Within BEEF-vdW on rev-vdW-DF2 geometries, an ordered monolayer of the alcohol C10H5F17O (R-OH → RO* + H*, R = 1H,1H,2H,2H-perfluorodecyl, H* on a surface anion) on bare AlN(10-10) (remark: not checked against measurements; a small difference, which magnifies errors) is found to have an incremental reaction energy per added molecule (2.16 → 2.59 nm⁻², negative if exothermic) of -4.4 eV and an incremental reaction energy per added molecule (2.59 → 3.24 nm⁻², negative if exothermic) of -4.0 eV.

Within optB88-vdW on rev-vdW-DF2 geometries, an ordered monolayer of the phosphonic acid C7H9O3P (R-PO(OH)2 → RPO3H* + ½ H2, R = benzyl) on bare Pt(111) (remark: not checked against measurements; a small difference, which magnifies errors; at one density or more, includes a rearrangement of the surface) is found to have an incremental reaction energy per added molecule (3.75 → 4.28 nm⁻², negative if exothermic) of -0.1 eV.

An ordered monolayer of the carboxylic acid C9H18O2 (R-COOH → RCOO* + ½ H2, R = octyl) on Ti(0001) (clean surface) was studied in optB88-vdW on rev-vdW-DF2 geometries (remark: not checked against measurements; r2SCAN+rVV10's magnetism here may be an artefact; a small difference, which magnifies errors; at one density or more, a carboxylate has bent over, and binds through its carbon too; at one density or more, without spin, though the layer may be magnetic), where its incremental reaction energy per added molecule (3.85 → 4.49 nm⁻², negative if exothermic) equals -5.9 eV and its incremental reaction energy per added molecule (4.49 → 5.39 nm⁻², negative if exothermic) equals -3.7 eV.

Within BEEF-vdW on rev-vdW-DF2 geometries, an ordered monolayer of the thiol C12H26S (R-SH → RS* + ½ H2, R = dodecyl) on Ru(10-10) (clean surface) (remark: not checked against measurements; a small difference, which magnifies errors) is found to have an incremental reaction energy per added molecule (3.49 → 4.36 nm⁻², negative if exothermic) of -3.2 eV.

Within BEEF-vdW on rev-vdW-DF2 geometries, an ordered monolayer of the amine C12H27N (R-NH2 → RNH2*, R = dodecyl) on Ir(111) (clean surface) (remark: not checked against measurements; a thicker slab probably binds a little more strongly; a small difference, which magnifies errors) is found to have an incremental reaction energy per added molecule (3.93 → 4.49 nm⁻², negative if exothermic) of -1.0 eV and an incremental reaction energy per added molecule (4.49 → 5.24 nm⁻², negative if exothermic) of -1.6 eV.

An ordered monolayer of the carboxylic acid C13H26O2 (R-COOH → RCOO* + H*, R = dodecyl, H* on a surface anion) on bare rutile GeO2(110) was studied in optB88-vdW on rev-vdW-DF2 geometries (remark: not checked against measurements; sensitive to the slab's thickness; a small difference, which magnifies errors), where its incremental reaction energy per added molecule (2.80 → 3.74 nm⁻², negative if exothermic) equals -3.6 eV.

An ordered monolayer of the phosphonic acid C11H23O3P (R-PO(OH)2 → RPO3H* + H*, R = undec-10-enyl, H* on a surface anion) on bare anatase TiO2(101) was studied in optB88-vdW on rev-vdW-DF2 geometries (remark: not checked against measurements; a small difference, which magnifies errors), where its incremental reaction energy per added molecule (2.58 → 3.45 nm⁻², negative if exothermic) equals -3.1 eV.

An ordered monolayer of the silanetriol C6H3F5O3Si (O-H* + R-Si(OH)3 → O-Si(OH)2R* + H2O, R = pentafluorophenyl) on (0001)-oriented alpha-quartz SiO2 substrate with 9.7 geminal surface hydroxyls per nm² was studied in r2SCAN+rVV10 on rev-vdW-DF2 geometries (remark: not checked against measurements; the silanes aren't cross-linked; a small difference, which magnifies errors; at one density or more, includes a rearrangement of the surface), where its incremental reaction energy per added molecule (2.44 → 3.25 nm⁻², negative if exothermic) equals -0.4 eV.

An ordered monolayer of the phosphonic acid C4H11O3P (R-PO(OH)2 → RPO3H* + ½ H2, R = butyl) on clean ZrN(100) surface was studied in rev-vdW-DF2 (remark: not checked against measurements; a small difference, which magnifies errors), where its incremental reaction energy per added molecule (3.18 → 3.82 nm⁻², negative if exothermic) equals -3.9 eV and its incremental reaction energy per added molecule (3.82 → 4.77 nm⁻², negative if exothermic) equals -4.2 eV.

Within r2SCAN+rVV10 on rev-vdW-DF2 geometries, an ordered monolayer of the carboxylic acid C9H18O2 (R-COOH → RCOO* + H*, R = octyl, H* on a surface anion) on bare RuO2(110) (remark: not checked against measurements; r2SCAN+rVV10's magnetism here may be an artefact; a small difference, which magnifies errors; at one density or more, not every molecule is bonded to the surface; at one density or more, protons moved, so the layer isn't quite the equation's product; at one density or more, without spin, though the layer may be magnetic) is found to have an incremental reaction energy per added molecule (3.40 → 5.10 nm⁻², negative if exothermic) of -1.4 eV.

An ordered monolayer of C6H6O (R-OH → RO* + H*, R = phenyl, H* on a surface anion) on bare rutile SnO2(110) was studied in BEEF-vdW on rev-vdW-DF2 geometries (remark: not checked against measurements; sensitive to the slab's thickness; a small difference, which magnifies errors), where its incremental reaction energy per added molecule (2.33 → 3.11 nm⁻², negative if exothermic) equals -1.0 eV and its incremental reaction energy per added molecule (3.11 → 4.66 nm⁻², negative if exothermic) equals -0.5 eV.

An ordered monolayer of the carboxylic acid C12H22O2 (R-COOH → RCOO* + ½ H2, R = undec-10-enyl) on Mo(110) (clean surface) was studied in BEEF-vdW on rev-vdW-DF2 geometries (remark: not checked against measurements; a small difference, which magnifies errors; at one density or more, a carboxylate has bent over, and binds through its carbon too), where its incremental reaction energy per added molecule (3.58 → 4.09 nm⁻², negative if exothermic) equals -1.9 eV and its incremental reaction energy per added molecule (4.09 → 4.77 nm⁻², negative if exothermic) equals -2.4 eV.

Within rev-vdW-DF2, an ordered monolayer of the sulfonic acid C10H5F17O3S (R-SO3H → RSO3* + H*, R = 1H,1H,2H,2H-perfluorodecyl, H* on a surface anion) on clean (-111) surface of monoclinic ZrO2 (remark: not checked against measurements; a small difference, which magnifies errors) is found to have an incremental reaction energy per added molecule (2.25 → 3.38 nm⁻², negative if exothermic) of -2.7 eV.

Within optB88-vdW on rev-vdW-DF2 geometries, an ordered monolayer of the carboxylic acid C5H10O2 (R-COOH → RCOO* + ½ H2, R = butyl) on uncovered β-Mo2N (001) surface (remark: not checked against measurements; r2SCAN+rVV10's magnetism here may be an artefact; the uncoated surface has a lower, rebuilt form; a small difference, which magnifies errors) is found to have an incremental reaction energy per added molecule (3.69 → 5.54 nm⁻², negative if exothermic) of -2.9 eV.

An ordered monolayer of the carboxylic acid C13H26O2 (R-COOH → RCOO* + ½ H2, R = dodecyl) on Re(0001) (clean surface) was studied in BEEF-vdW on rev-vdW-DF2 geometries (remark: not checked against measurements; a small difference, which magnifies errors), where its incremental reaction energy per added molecule (3.81 → 4.36 nm⁻², negative if exothermic) equals -2.0 eV and its incremental reaction energy per added molecule (4.36 → 5.08 nm⁻², negative if exothermic) equals -0.7 eV.

Within BEEF-vdW on rev-vdW-DF2 geometries, an ordered monolayer of the phosphonic acid C6H2F5O3P (R-PO(OH)2 → RPO3H* + ½ H2, R = pentafluorophenyl) on clean TiN(100) surface (remark: not checked against measurements; a small difference, which magnifies errors) is found to have an incremental reaction energy per added molecule (2.80 → 3.20 nm⁻², negative if exothermic) of -4.3 eV and an incremental reaction energy per added molecule (3.20 → 3.74 nm⁻², negative if exothermic) of -1.7 eV.

Within optB88-vdW on rev-vdW-DF2 geometries, an ordered monolayer of the thiol C12H26S (R-SH → RS* + ½ H2, R = dodecyl) on adsorbate-free W2N(001) (tetragonal, β-Mo2N prototype) (remark: not checked against measurements; the uncoated surface has a lower, rebuilt form; a small difference, which magnifies errors) is found to have an incremental reaction energy per added molecule (3.64 → 5.46 nm⁻², negative if exothermic) of -3.6 eV.